{"compound": "Bi3Te2Se2", "space_group": "C2/m", "method": "r²SCAN+rVV10", "orbital-resolved DOS at E_F for Bi 6s (eV⁻¹ per Bi atom)": 0.007, "orbital-resolved DOS at E_F for Bi 6p (eV⁻¹ per Bi atom)": 0.58, "orbital-resolved DOS at E_F for Te 5s (eV⁻¹ per Te atom)": 0.040, "orbital-resolved DOS at E_F for Te 5p (eV⁻¹ per Te atom)": 0.15, "orbital-resolved DOS at E_F for Se 4p (eV⁻¹ per Se atom)": 0.097}